Task: estimate the GGA-PBEsol result for Rh$_2$CoBi (No. 139) (↑↑ spin arrangement).
Answer: cell volume per atom 15.1 Å3/atom

Task: estimate the HSEsol result for C$_2$H$_8$MgN$_2$O$_4$S$_2$ (No. 14) (at 4 gigapascals).
Answer: computed smallest direct gap 5.236 eV

Q: What does HSE give for anatase hafnia (No. 141)?
A: The computed bandgap energy is 6.11 eV.
When HfO2 (phase not stated) is measured, the band gap is 5.65 eV (300 K).

Task: estimate the GGA-PBEsol result for ordered InP$_{0.4}$As$_{0.4}$Sb$_{0.2}$ (No. 5).
Answer: formation energy -0.16 eV atom⁻¹

Q: What does MACE-MPA-0 (machine-learned potential) give for CaMgZnSi$_2$ (No. 119)?
A: The cell volume per atom is 19.7 Å3/atom.

Q: What does r²SCAN give for Sc3Zr2Co2 (C2/m) (at 12 GPa)?
A: The cell volume per atom is 17.4 Å3/atom.

Task: estimate the PET-OMat-S (machine-learned potential) result for V$_4$CrRu$_3$ (No. 123).
Answer: lowest optical-branch frequency at the BZ center (negative for an imaginary mode) 79.42 cm⁻¹

Q: What does r²SCAN give for La$_2$Cu$_2$O$_5$ (No. 55) (+1.6% isotropic strain within the (100) plane)?
A: The maximum first-shell Cu–neighbour separation r$_{max}$ is 1.979 angstrom and the ε$_⊥$ (normal to the (100) plane) is -1.615 %.

Task: estimate the MS-PBEl result for Y$_2$CoNi$_3$Si$_4$ (No. 115).
Answer: magnetization M 0.07 μB/atom

Task: estimate the optB88-vdW result for NbNi$_2$Al$_8$ (No. 71) (+3% isotropic strain within the (100) plane).
Answer: computed bandgap energy 0.00 eV

Task: estimate the PET-OMAD-S (machine-learned potential) result for WAl$_2$Mo$_2$C$_5$ (No. 160) (remark: without LO-TO splitting).
Answer: highest optical phonon frequency at Γ 722 cm⁻¹

Task: estimate the HSE result for EuAuTeF (No. 129) (remark: doubtful).
Answer: computed bandgap energy 1.21 eV

Q: What does WC give for Pb3CaO4 (Cmmm)?
A: The compression modulus is 103 GPa.

Task: estimate the r²SCAN result for Ga6PAs5 (R3).
Answer: formation energy -0.45 eV atom⁻¹

Task: estimate the PET-OMAD-S+D3(BJ) (machine-learned potential) result for ordered Mg$_{0.4}$Cd$_{0.4}$Zn$_{0.2}$S (No. 1) (P1 ordered phase, 60% dissimilar pairs).
Answer: cell volume per atom 22.0 Å3/atom

Q: What does revTPSS give for 4H-Ag (P63/mmc) (-3% uniaxial strain along [0001], other dimensions held)?
A: The density of states N(E) averaged over approximately E$_F$ ± 0.2 eV is 0.266 states/eV per atom and the mean carrier speed at the Fermi energy is 13.63 10⁵ m/s.